Calculated properties

LAK on r2SCAN geometries run on InGaZnO4 (space group R3m) with 4% Ge substitution on the In sublattice (4.9×10²⁰ cm⁻³), crystal with Ga and Zn in separate layers, periodic array of neutral dopants, at the undoped r2SCAN lattice, no spin-orbit coupling (remark: the same calculation in HSE06 missed its lab check) finished: Fermi level position with respect to the valence band edge (EF − Ev) = 2.674 eV, doping-induced increase in optical bandgap = 0.698 eV, m*e,opt = 0.362 m_0, ωp (unscreened) = 1.37 eV
BEEF-vdW on rev-vdW-DF2 geometries run on clean hexagonal La2O3(0001) slab, ordered monolayer of the sulfonic acid C6H6O3S (R-SO3H → RSO3* + H*, R = phenyl, H* on a surface anion), 2.99 molecules per nm², 2 per cell (remark: not checked against measurements; includes a rearrangement of the surface) finished: grafting energy per molecule from the vapour onto the ungrafted surface (favourable when negative) = -2.48 eV